First-principles data

ordered CdS₀.₅Se₀.₅ (space group P3m1, trigonal) (under -2.4% of biaxial strain in the (0001) plane) was studied in DFT (PBE), where its lattice parameter along the a axis equals 4.188 Å and its lattice parameter c equals 7.150 Å.
TaNbO₅ (010) (space group Cm, monoclinic) (3.9 Å film) was studied in DFT (PBEsol) (remark: doubtful: it includes the strain energy of another functional's geometry), where its surface energy σ equals 0.7 J m-2.
Within PET-OMAD-S (machine-learned potential), Ti₃Ta₃Ru₄Cu₂ (space group P3̄m1, trigonal) is found to have an incompressibility of 204 GPa.
A neutral Se antisite on the S site (site 2 of 2) in ordered MgS₀.₅Se₀.₅ (space group R3m, rhombohedral) (32-atom cell, from the pure elements) was studied in r2SCAN meta-GGA, where its defect formation enthalpy ΔH_f equals 0.4 eV.
BAlNP (space group Pmc21) was studied in DFT (PBEsol), where its mean atomic volume equals 12 Å^3/atom.
Within MACE-MPA-0+D3(BJ) (machine-learned potential), ordered Al₀.₅Ga₀.₅As (010) (space group Cm, monoclinic) (6.0 Å film) is found to have a surface energy σ of 0.8 J m-2.
SnGeSi₄ (space group P1̄, triclinic) was studied in DFT (PBE) (remark: doubtful: it includes the strain energy of another functional's geometry), where its ΔH_f equals 0.1 eV/atom.
Within PW91, Mo-site Ta in MoCr₂Si₆ (space group C222, orthorhombic) (1 in 4) (remark: doubtful: it includes the strain energy of another functional's geometry) is found to have a ΔE_sub of 0.4 eV.